HSE06 run on PdAu2Sn2 (space group C2/c), neutral Pd interstitial, 30-atom cell finished: density of states within about 0.4 eV of the Fermi energy = 0.299 states/eV per atom